First-principles data

Task: estimate the r²SCAN result for YMg4Zn2 (P42/mnm).
Answer: wavelength of the dip in reflectivity 430 nm and reflectance at the local minimum of the reflection spectrum 60 %

Q: What does r²SCAN give for Fe5Co (C2/m)?
A: The ΔH_f is -0.09 eV per atom.

Task: estimate the r²SCAN+rVV10 result for KNaSe3 (Cmc2_1).
Answer: average Bader volume per K atom 20.6 Å^3, average Bader volume per Na atom 10.5 Å^3 and average Bader volume per Se atom 34.7 Å^3

Q: What does r²SCAN+rVV10 give for CuAuIn2Te4 (I-42m)?
A: The ΔH_f is -0.29 eV per atom.

Q: What does r²SCAN give for CaLaNi2Al4 (Amm2)?
A: The modulus of the lanthanum nuclear quadrupole coupling e²Qq/h is 64.0 MHz and the highest La NQR frequency is 12.6 MHz.

Task: estimate the r²SCAN+rVV10 result for SrAu2BiSb (P2_1/m).
Answer: absorptive part of the interband relative permittivity at 0.5 eV 30, absorptive part of the interband relative permittivity at 0.75 eV 25, absorptive part of the interband relative permittivity at 1 eV 17, absorptive part of the interband relative permittivity at 1.25 eV 14, absorptive part of the interband relative permittivity at 1.5 eV 17 and absorptive part of the interband relative permittivity at 2 eV 18

Q: What does r²SCAN+rVV10 give for Ag2AuAsTe4 (P2/m)?
A: The maximum ρλ over the transport axes is 60.9 ×10⁻¹⁶ Ω m².

Q: What does r²SCAN give for Mg2UNb3N6 (C2/m)?
A: The absolute local spin moment on U including SOC is 0.78 Bohr magnetons.

Task: estimate the r²SCAN result for K2Ga4O7 (P-31m).
Answer: density-of-states mass of conduction electrons 0.32 m0, N_c at 300 K 4.6e+18 cm⁻³, energy offset of the second conduction band from the first 3.17 eV, effective mass of a hole (m*_h) 2.7 m0, hole DOS effective mass 12 m0 and effective valence band density of states (300 K) 1.1e+21 cm⁻³

Q: What does r²SCAN+rVV10 give for La3P2S (Immm)?
A: The 11 component of the elastic stiffness tensor in Voigt notation is 143 GPa, the 12 component of the elastic stiffness tensor in Voigt notation is 27.4 GPa, the 13 component of the elastic stiffness tensor in Voigt notation is 74.5 GPa, the 22 component of the elastic stiffness tensor in Voigt notation is 192 GPa, the 23 component of the elastic stiffness tensor in Voigt notation is 27.2 GPa and the 33 component of the elastic stiffness tensor in Voigt notation is 140 GPa.

Task: estimate the r²SCAN+rVV10 result for C4H5N5O4 (Pc).
Answer: formation energy relative to the convex hull 564 meV atom⁻¹, energy of cohesion 4.43 eV per atom and volumetric mass density 1.84 g/cm3

Task: estimate the r²SCAN result for ZrNb2Mo (Immm).
Answer: modulus of elasticity in shear 43.4 GPa, modulus of elasticity 119 GPa, Poisson ratio 0.38, volumetric mass density 8.39 g/cm3, bulk modulus B 159 GPa and A_U 2.4

Task: estimate the r²SCAN result for manganese aluminum (Pmma).
Answer: modulus of the aluminum nuclear quadrupole coupling e²Qq/h 1.16 MHz and highest Al NQR frequency 0.311 MHz

Task: estimate the r²SCAN result for CsHgPO4 (Pnma).
Answer: calculated direct band gap 3.01 eV and calculated SOC-corrected band gap 2.93 eV

Q: What does r²SCAN give for TiVN2 (P4/mmm)?
A: The reflectance (λ = 450 nm) is 41 %, the reflectance (λ = 550 nm) is 60 %, the reflectance (λ = 633 nm) is 67 % and the reflectance (λ = 650 nm) is 68 %.

Task: estimate the r²SCAN result for CaSnO3 (R-3).
Answer: electron occupation of the 5s subshell per tin atom 0.7, centroid of the occupied Sn 5s PDOS (E_VBM = 0) -5.49 eV, electron occupation of the 5p subshell per tin atom 0.9, centroid of the occupied Sn 5p PDOS (E_VBM = 0) -2.96 eV, electron occupation of the 2p subshell per oxygen atom 5.2 and centroid of the occupied O 2p PDOS (E_VBM = 0) -1.43 eV